First-principles data

tetragonal ZrHf3C4 (P4/mmm, No. 123); r²SCAN+SOC (remark: doubtful: it includes the strain energy of another functional's geometry); ΔE_f: -1.12 eV per atom
rhombohedral TlCu3NiAs10 (R3m, No. 160); DFT-PBE; a-axis lattice constant: 7.884 Å; c: 19.11 Å